DFT results

According to hybrid DFT (HSE06), the (001) surface of Nd3TaO7 (C2221) (ending in O over O and NdTa, from the bulk band edges) (remark: 4f levels left out) has an electron affinity of 1.51 eV.